cubic Sr<sub>2</sub>Ir<sub>2</sub>O<sub>7</sub> (Fd-3m, no. 227) by r²SCAN => electric field gradient V<sub>zz</sub> at Ir -19.8 ×10²¹ V/m², EFG asymmetry parameter η at the Ir site 0.00
MgHf2Pt9 (P4/mmm) by r²SCAN => electric field gradient V<sub>zz</sub> at Hf -0.95 ×10²¹ V/m²
Hg2Ga2Br7 (Cm) by r²SCAN+rVV10 => electric field gradient V<sub>zz</sub> at Hg -14.8 ×10²¹ V/m², EFG asymmetry parameter η at the Hg site 0.07, magnitude of e²qQ/h at the Hg site 139 MHz, position of the highest-frequency peak in the mercury NQR spectrum 69.5 MHz
rhombohedral AuBi<sub>2</sub>Se (R-3m, no. 166) by r²SCAN+rVV10 => electric field gradient V<sub>zz</sub> at Au -11.0 ×10²¹ V/m², EFG asymmetry parameter η at the Au site 0.00, magnitude of e²qQ/h at the Au site 146 MHz, position of the highest-frequency peak in the gold NQR spectrum 72.8 MHz